First-principles data

amorphous SiO2 with 4.1 OH per 100 Å² of surface, reaction [C4H10O2Si]H* + HfCp(NMe2)3 → [C4H10O2Si]Hf(C5H5)(NMe2)2* + HNMe2 (HfCp(NMe2)3 = (cyclopentadienyl)tris(dimethylamido)hafnium) at a full inhibitor layer of butyltrihydroxysilane (bound by Si(nBu)(OH)3 + H* → SiC4H11O2* + H2O; 2.8 per nm²), less one molecule per cell,, 1.45 nm² supercell, gas pressure 10 Pa / transition-state theory on optB88-vdW//r2SCAN+rVV10 (remark: not checked against measurements; one patch of a glass that a learned potential made; the slab has a lower form; with estimated vibrations) / log10 of the site-normalised net rate (s⁻¹) at 150 °C, parallel reactions not considered 4.1 / log10 of the site-normalised net rate (s⁻¹) at 250 °C, parallel reactions not considered 4.1 / log10 of the site-normalised net rate (s⁻¹) at 350 °C, parallel reactions not considered 4.0